Computed values

CuAl<sub>2</sub> (I4/mcm, no. 140), random distribution of Nb on the Al sublattice, 11.9 per 100 lattice sites, or 18% of the Al sites by DFT (PBEsol) → shortest Nb–Nb distance 2.58 Å, d<sub>min</sub>(Nb–Cu) 2.56 Å, d<sub>min</sub>(Nb–Al) 2.60 Å, shortest Cu–Cu distance 2.35 Å, d<sub>min</sub>(Cu–Al) 2.37 Å, shortest Al–Al distance 2.58 Å